According to LDA against the same mixture, Sr2PdGe2O7 (C2/c) (compare: mixture) has a formation energy with respect to competing phases (LDA) of 35 meV per atom.
At the LDA against the same mixture level, ordered NiGa0.5Al0.5 (Fm-3m) (compare: mixture) shows a formation energy with respect to competing phases (LDA) of 5 meV per atom.
According to LDA against the same mixture, the Pd-Cu-Sn compound Pd2CuSn (Fm-3m) (compare: mixture) has a formation energy with respect to competing phases (LDA) of 19 meV per atom.
At the LDA against the same mixture level, the Ca-Ni-In compound CaNi3In2 (P6/mmm) (compare: mixture) shows a formation energy with respect to competing phases (LDA) of 1 meV per atom.
According to LDA against the same mixture, potassium tetrabromoplatinate(II) (P4/mmm) (compare: mixture) has a formation energy with respect to competing phases (LDA) of 45 meV per atom.
According to LDA against the same mixture, cubic perovskite lithium barium fluoride (compare: mixture) has a formation energy with respect to competing phases (LDA) of -26 meV per atom.
According to LDA against the same mixture, PdSnF8 (palladium tin fluoride) (Imm2) (compare: mixture) has a formation energy with respect to competing phases (LDA) of 32 meV per atom.
According to LDA against the same mixture, Fe2Sc3Al3O12 (Ia-3d) (compare: mixture) has a formation energy with respect to competing phases (LDA) of 168 meV per atom.
At the LDA against the same mixture level, Nb2AlC MAX phase (P6_3/mmc) (compare: mixture) shows a formation energy with respect to competing phases (LDA) of -21 meV per atom.
According to LDA against the same mixture, o-LuFeO3 (compare: mixture) has a formation energy with respect to competing phases (LDA) of 23 meV per atom.
According to LDA against the same mixture, CoH3TeO6 (P6_3) (compare: mixture) has a formation energy with respect to competing phases (LDA) of 24 meV per atom.
According to LDA against the same mixture, Ti7Ni16Si6 (titanium nickel silicide) (Fm-3m) (compare: mixture) has a formation energy with respect to competing phases (LDA) of 42 meV per atom.
At the LDA against the same mixture level, LuCo2B6 (lutetium cobalt boride) (Immm) (compare: mixture) shows a formation energy with respect to competing phases (LDA) of 50 meV per atom.
According to LDA against the same mixture, SmBi3 (Pm-3m) (compare: mixture) has a formation energy with respect to competing phases (LDA) of 37 meV per atom.
At the LDA against the same mixture level, YWO4Br (P-1) (compare: mixture) shows a formation energy with respect to competing phases (LDA) of 12 meV per atom.
According to LDA against the same mixture, Rh2CuSi (Fm-3m) (compare: mixture) has a formation energy with respect to competing phases (LDA) of -1 meV per atom.
At the LDA against the same mixture level, monoclinic Cu2SiS3 (Cc) (compare: mixture) shows a formation energy with respect to competing phases (LDA) of -6 meV per atom.
According to LDA against the same mixture, CrO3 (Ama2) (compare: mixture) has a formation energy with respect to competing phases (LDA) of -122 meV per atom.
At the LDA against the same mixture level, UOI (P4/nmm) (compare: mixture) shows a formation energy with respect to competing phases (LDA) of 54 meV per atom.
According to LDA against the same mixture, Pd3PbBiS2 (palladium lead bismuth sulfide) (R-3m) (compare: mixture) has a formation energy with respect to competing phases (LDA) of 11 meV per atom.
According to LDA against the same mixture, LuCuSe2 (lutetium copper selenide) (P2_1/c) (compare: mixture) has a formation energy with respect to competing phases (LDA) of 12 meV per atom.
At the LDA against the same mixture level, Tl2PbCdSe4 (thallium lead cadmium selenide) (C2) (compare: mixture) shows a formation energy with respect to competing phases (LDA) of 56 meV per atom.
According to LDA against the same mixture, KLi2Be3P3 (P63/mmc) (compare: mixture) has a formation energy with respect to competing phases (LDA) of 36 meV per atom.
According to LDA against the same mixture, Hf2S (P63/mmc) (compare: mixture) has a formation energy with respect to competing phases (LDA) of 11 meV per atom.
At the LDA against the same mixture level, ThSnF6 (thorium tin fluoride) (P3) (compare: mixture) shows a formation energy with respect to competing phases (LDA) of 21 meV per atom.
According to LDA against the same mixture, Na4SrSI4 (Pmmn) (compare: mixture) has a formation energy with respect to competing phases (LDA) of 34 meV per atom.
At the LDA against the same mixture level, Cu3MoO6 (P1) (compare: mixture) shows a formation energy with respect to competing phases (LDA) of 96 meV per atom.
According to LDA against the same mixture, Ti2O3F2 (Cmmm) (compare: mixture) has a formation energy with respect to competing phases (LDA) of 19 meV per atom.
According to LDA against the same mixture, Li5MnN4 (lithium manganese nitride) (Pmmn) (compare: mixture) has a formation energy with respect to competing phases (LDA) of -58 meV per atom.
At the LDA against the same mixture level, filled skutterudite CeFe4P12 (Im-3) (compare: mixture) shows a formation energy with respect to competing phases (LDA) of -108 meV per atom.
At the LDA against the same mixture level, ZnPdF6 (R-3) (compare: mixture) shows a formation energy with respect to competing phases (LDA) of -79 meV per atom.
According to LDA against the same mixture, iron trialuminide (P4_2/mnm) (compare: mixture) has a formation energy with respect to competing phases (LDA) of -27 meV per atom.